DFT results

rev-vdW-DF2//r2SCAN+rVV10 predicts that the reaction O-SiH(NMe2)2* + tBuOH → O-SiH(NMe2)(OtBu)* + HNMe2 (co-reactant's ligand exchange; following O-H* + SiH(NMe2)3 → O-SiH(NMe2)2* + HNMe2; the grafted Si is bonded to one O of the surface) on α-cristobalite SiO2(101) with 4.9 single silanols per nm² (1.63 nm² cell) (remark: r2SCAN+rVV10 missed its lab check on barriers; a higher saddle may lie on the way) has a ΔE‡ relative to the adsorbed reactants of 1.11 eV, a barrier height measured from the separated reactants of 0.28 eV, a reverse activation energy relative to the adsorbed products of 1.02 eV and a maximum rise in energy from any state to a later one on the full reaction and desorption profile of 1.11 eV.